Computed values

## ScPdSn [F-43m], on the lattice of ThPdSn
r2SCAN results
density of states within about 0.2 eV of the Fermi level: 0.968 states/eV per atom
mean Fermi velocity: 3.405 10⁵ m/s

## NiSn [Pm-3m, no. 221]
SCAN results
density of states within about 0.2 eV of the Fermi level: 0.495 states/eV per atom
mean Fermi velocity: 6.183 10⁵ m/s

## Mo2Co [Fm-3m, no. 225]
PBE results
remark: not the ground state
density of states within about 0.2 eV of the Fermi level: 1.390 states/eV per atom
mean Fermi velocity: 3.157 10⁵ m/s
spin polarisation near the Fermi level: 5.05 %

## KCaWNbO6 [F-43m]
TPSS results
density of states within about 0.2 eV of the Fermi level: 0.239 states/eV per atom

## Li4CaHgSn2 [R-3m, no. 166]
vdW-DF-cx results
density of states within about 0.2 eV of the Fermi level: 0.326 states/eV per atom

## PtGe3Se3Te [P4/mmm]
LDA results
remark: doubtful
density of states within about 0.2 eV of the Fermi level: 0.255 states/eV per atom

## Ni3Al4 [C2/m, no. 12], uniaxially strained by +1% along [010]
PBE results
density of states within about 0.2 eV of the Fermi level: 0.503 states/eV per atom

## Pd2In [P63/mmc]
PBE results
density of states within about 0.2 eV of the Fermi level: 0.378 states/eV per atom

## TaMoS4 [P-6m2, no. 187]
PBE+D3(BJ) results
density of states within about 0.2 eV of the Fermi level: 0.386 states/eV per atom
shear modulus (Hill average): 36.87 GPa
Young's modulus (Hill average): 92.09 GPa
elastic constant C11: 213.3 GPa
elastic constant C12: 61.84 GPa
elastic constant C13: 8.77 GPa

## Sb2TiScO6 [Pmm2, no. 25]
PBE results
density of states within about 0.2 eV of the Fermi level: 0.293 states/eV per atom
spin polarisation near the Fermi level: 44.66 %
largest spin moment on one atom: 0.250 μB

## CSi3 [P3m1]
PBE results
density of states within about 0.2 eV of the Fermi level: 0.244 states/eV per atom
mean Fermi velocity: 5.640 10⁵ m/s

## trigonal PtBi2 [P31m, no. 157]
PBEsol results
density of states within about 0.2 eV of the Fermi level: 0.387 states/eV per atom
energy relative to the Pa-3 structure: 10.75 meV/atom

## CuScAsCl [R3m, no. 160]
PBE+D3(BJ) results
density of states within about 0.2 eV of the Fermi level: 0.909 states/eV per atom
mean Fermi velocity: 2.458 10⁵ m/s

## Ni2Cu3 [C2/m, no. 12]
LDA (VWN) results
remark: doubtful
density of states within about 0.2 eV of the Fermi level: 0.720 states/eV per atom

## TlGeN2 [P63/mmc], at 1.5 GPa
PBEsol results
density of states within about 0.2 eV of the Fermi level: 0.337 states/eV per atom

## TiSe2, nanosheet, biaxial in-plane strain ε = +1%
PBEsol results
density of states within about 0.2 eV of the Fermi level: 0.291 states/eV per atom
energy relative to the unstrained cell: 1.639 meV/atom
mean in-plane stress, positive in tension: 0.722 N/m

## NbWMoS6 [Cm, no. 8], +2% isotropic strain within the (100) plane
PBE+D3(BJ) results
density of states within about 0.2 eV of the Fermi level: 0.330 states/eV per atom
energy relative to the unstrained cell: 5.223 meV/atom
mean in-plane stress, positive in tension: 2.402 GPa

## GeSi3C3Sn [P3m1]
r2SCAN results
density of states within about 0.2 eV of the Fermi level: 0.192 states/eV per atom

## VTaO4 [I-4m2, no. 119], -2% isotropic strain within the (110) plane
PBE results
density of states within about 0.2 eV of the Fermi level: 0.433 states/eV per atom
spin polarisation near the Fermi level: 90.79 %
largest spin moment on one atom: 2.017 μB

## ZrPtSi2 [Pmn21, no. 31], (001) plane strained biaxially by +2.4%, remaining dimensions unchanged
PBEsol results
density of states within about 0.2 eV of the Fermi level: 0.301 states/eV per atom
energy relative to the unstrained cell: 21.23 meV/atom
mean in-plane stress, positive in tension: 8.598 GPa

## MoTaSe4 [P-6m2]
PBEsol results
density of states within about 0.2 eV of the Fermi level: 0.438 states/eV per atom

## TiBiFe2O6 [R3, no. 146]
r2SCAN results
density of states within about 0.2 eV of the Fermi level: 0.700 states/eV per atom
largest spin moment on one atom: 3.787 μB

## KTiOSe [Pmm2, no. 25], (100) plane strained biaxially by +1.5%, remaining dimensions unchanged
PBE results
density of states within about 0.2 eV of the Fermi level: 0.504 states/eV per atom
mean Fermi velocity: 1.876 10⁵ m/s
spin polarisation near the Fermi level: 97.39 %
largest spin moment on one atom: 0.814 μB

## GeZrN2 [P4/mmm, no. 123]
PW91 results
density of states within about 0.2 eV of the Fermi level: 0.389 states/eV per atom
mean Fermi velocity: 6.910 10⁵ m/s